DFT results

At the PBEsol level, TaMnRu2 [P4/mmm] (remark: without LO-TO splitting) shows a highest zone-center phonon of 253 cm-1.
At the HSE06 level, Sc3NiCu2 [Cmmm] (at 8 GPa) shows a density of states within about 0.2 eV of the Fermi level of 0.467 states/eV per atom.